When Cl atom transfer from adsorbed SiClF to the Si-terminated (112) surface of tetragonal WSi2, leaving SiF* is calculated with harmonic transition-state theory on optB88-vdW//rev-vdW-DF2 (remark: the same calculation in rev-vdW-DF2 missed its lab check on barriers), the log10 of the forward rate coefficient in s⁻¹ at 200 °C is 8.9, the log10 of the forward rate coefficient in s⁻¹ at 300 °C is 9.6 and the log10 of the forward rate coefficient in s⁻¹ at 400 °C is 10.0.
When the dissociation of adsorbed Al(CH3)2Cl into adsorbed Al(CH3)2 and Cl on the Al/Rh-terminated RhAl(110) surface is calculated with harmonic transition-state theory on rev-vdW-DF2 (remark: this method missed its lab check on barriers), the log10 of the forward rate coefficient in s⁻¹ at 200 °C is 12.0, the log10 of the forward rate coefficient in s⁻¹ at 300 °C is 12.2, the log10 of the forward rate coefficient in s⁻¹ at 400 °C is 12.3, the log10 of the reverse reaction rate per site in s⁻¹ at unit coverages and 300 °C is 12.2 and the log10 γ at 300 °C, γ = reaction probability per gas-surface collision is 0.0.